r²SCAN on HSE06 geometries run on wurtzite GaN [P63mc], Fe on Ga's site next to Li on Ga's site, charge +1, spin 3, about Cs symmetry, nucleus: Ga with 4 N at 1.93 to 1.96 Å, 3.2 Å from the atom with the most spin, mean of 2 alike, the lower in isotropic coupling's size of 2 such (remark: may be spin-contaminated; the isotropic part lacks core polarization; in a test radical the isotropic part was over 25% off the all-electron value) finished: A_iso(⁶⁹Ga) = -10.6 MHz, ⁶⁹Ga anisotropic hyperfine parameter b (A∥ = a + 2b) = 1.01 MHz
hybrid DFT (HSE06) run on beta-Ga2O3 [C2/m], In on Ga's site next to Li on Ga's site, charge -1, spin 1/2, on the Ga site with 4 O at a mean 1.84 Å and the Ga site with 6 O at a mean 2.00 Å, about C1 symmetry, nucleus: Ga with 6 O at 1.84 to 2.12 Å, 4.21 Å from the atom with the most spin (remark: the isotropic part lacks core polarization) finished: A_iso(⁶⁹Ga) = -7.05 MHz, ⁶⁹Ga anisotropic hyperfine parameter b (A∥ = a + 2b) = 0.39 MHz